Formula & System & Method & Remark & Result \\
\hline
α-cristobalite SiO$_2$(101) with a single-silanol density of 4.9 nm⁻² & band of the scissor of OH2 bonded to Mg (one mode per cell) at the reacting site before the step Mg-O-H* + HfCl4 → Mg-O-HfCl3* + HCl (earlier: MgCp2 binds at O-H and loses Cp as CpH, then H2O replaces the grafted group's Cp with OH, releasing CpH), 1.6 nm² cell & DFT (PBEsol) & not checked against measurements; other bonds also changed, which the equation doesn't show; rough, from few k-points & integrated IR absorption intensity per cell, summed over both in-plane polarisations 51 km/mol \\
SrO-terminated tetragonal SrTiO$_3$(001), initially clean, with 14.9 HF nm⁻² adsorbed & removal of one surface atom as H2O(g), 1.21 nm² cell & rev-vdW-DF2//r²SCAN+rVV10 & not checked against measurements; a rebuilt layer, which a real surface needn't reach; an upper bound & ΔE$_{removal}$ at the most favorable site found, with any ligands drawn from the surface 0.89 eV \\
the aqueous cleavage of the Si-H bond of Si(SiH3)2(OH)-H (a cluster model of silicon) by OH⁻ with N(CH3)4⁺ & 3 further explicit waters, etchant at 1 mol/L, its parts already together, an alternative to the lowest path found, associative path & ωB97M-V/C-PCM//B3LYP-D4 & this method missed its lab check & Gibbs free energy barrier at 25 °C (largest rise from the reactants or any preceding minimum) 55.9 kJ/mol \\
atomic N adsorbed on GaN(0001), with three Cl for every four top Ga atoms & coverage 0.95 per nm² & RPBE-D3//r²SCAN+rVV10 & not checked against measurements; the slab has an unscreened polarization field; at best metastable, as a reacted form is lower in r2SCAN+rVV10; a bond of the surface opens & E$_{ads}$ (negative for stable adsorption) -1.70 eV; adsorption energy referenced to half a gas-phase N$_2$ molecule 3.36 eV \\
near-interface Si dangling bond (back bonds to two Si, one O) with H added, Al$_2$O$_3$/SiO$_2$ on Si(001) & 0.6 Å into the Si from interface 1, the upper (001) face of Si against SiO2 & HSE06 hybrid DFT & one site in one model & total spin moment in charge state 0 0.00 Bohr magnetons \\
amorphous oxide with a metal composition of In:Ga:Zn = 5:1:6 & In atom (bonded to 5 O and 1 H; to 5 O without the defect; 2.01 Å from the defect) at interstitial H (charge -1; as H on metal; nearest metals Zn at 1.6 Å, Zn at 1.9 Å, In at 2.0 Å, Zn at 2.2 Å and In at 3.4 Å) & LAK on r²SCAN geometries & such values missed their lab check, which had only other elements; a learned potential made the glass; usually not the lowest form at this charge & ¹¹⁵In quadrupolar coupling constant C_Q 172 MHz \\
P63mc phase of GaN incorporating 2.7×10²¹ Zr atoms per cm³ in place of 6.25% of its Ga atoms & periodic array of neutral dopants, at the undoped r2SCAN lattice, no spin-orbit coupling & TASK on r²SCAN geometries & not checked against measurements; dopant states pin the Fermi level, so the carrier count is an estimate & Zr share of the CB edge 0.8 %; exchange splitting of the conduction band minimum (minority minus majority spin) 0.038 eV \\
hydroxylated α-Al$_2$O$_3$(0001) (15.3 bridging OH/nm²) & Cl atom (in Cl5Ga2; bonded to 2 Ga) of the adsorbed product of the step O-H* + Ga2Cl6 → O-Ga2Cl5* + HCl, coverage 0.73 per nm² & r²SCAN on r²SCAN+rVV10 geometries & the product may have lower forms & Bader charge on Cl in the ground state -0.58 e; q$_{Bader}$(Cl) with the core hole (hole charge included) 0.07 e; Bader electrons gained by the adsorbate upon core-hole creation (overestimates the charge transfer) 0.19 \\